Simulation summary

| compound | space group | system | method | remark | result |
|---|---|---|---|---|---|
| ordered AuAlSe0.5S1.5 | P1 | - | PBEsol | - | hole mass (harmonic mean over directions) 0.393 m_e; shear modulus (Hill average) 34.49 GPa; Young's modulus (Hill average) 90.24 GPa; highest zone-centre vibration of the computed cell 437.6 cm⁻¹; energy of mixing from AuAlS2 and AuAlSe2 in the C2/c structure 7.267 meV/atom; Poisson's ratio (Hill average) 0.308 |
| Ca5OSe4 | I-4m2 | - | optB86b-vdW | - | electron effective mass 0.34 m_e |
| Si2Ge3C | Imm2 | [010], [100] shear strain component = +1.5% | GFN1-xTB (tight binding) | - | lowest optical phonon at the zone centre (negative if imaginary) 72.93 cm⁻¹ |
| TiRh7 | Fm-3m | - | PBEsol | without LO-TO splitting | highest zone-center phonon 267 cm-1 |
| InGeTe2 | R-3m | +0.5% uniaxial strain along [1-100] | LDA | without LO-TO splitting | highest zone-center phonon 149 cm-1 |
| La2AuCuGe2 | P-6m2 | - | PBEsol | - | density of states within about 0.2 eV of the Fermi level 0.476 states/eV per atom; shear modulus (Hill average) 45.65 GPa; Young's modulus (Hill average) 116.7 GPa; elastic constant C11 175.9 GPa; elastic constant C12 66.94 GPa; elastic constant C13 59.14 GPa |
| SnSi3 | Imm2 | -1.6% uniaxial strain along [001] | GFN1-xTB (tight binding) | - | lowest optical phonon at the zone centre (negative if imaginary) 34.86 cm⁻¹ |
| ordered Mg0.25Zn0.75S0.5Te0.5 | C2 | - | PET-OMat-S (machine-learned potential) | - | lowest optical phonon at the zone centre (negative if imaginary) 66.09 cm⁻¹ |
| PdIrGeSi | P4mm | - | PET-OMat-S (machine-learned potential) | - | formation energy -0.3 eV/atom |
| CsRb2Cl3 | P-3m1 | - | LDA | doubtful: it includes the strain energy of another functional's geometry | formation energy -2.1 eV/atom |
| YAuP | P-6m2 | - | optPBE-vdW | - | lowest optical phonon at the zone centre (negative if imaginary) -48.34 cm⁻¹ |
| Sc2BiSe | R-3m | - | PBEsol | - | calculated band gap 0.0 eV |